Calculations on Cu impurity at the Σ5 (310)[001] symmetric tilt grain boundary in face-centered cubic Rh (replacing rhodium 0.6 Å from the grain-boundary plane, one solute atom for every 0.91 nm²) with r²SCAN (remark: this method missed its lab check) yield an E$_{seg}$ relative to a substitutional site in bulk Rh (negative if bound) of -0.13 eV.